Computed values

When rock-salt PaP is calculated with r2SCAN, the wavelength of the dip in R(λ) is 560 nm and the reflectance at the dip minimum is 24 %.

We ran r2SCAN on CaPd4Si3 in P4/mmm and found that its real relative permittivity (n² − k²) at 633 nm is -9.9 and its ε″(633 nm) is 12.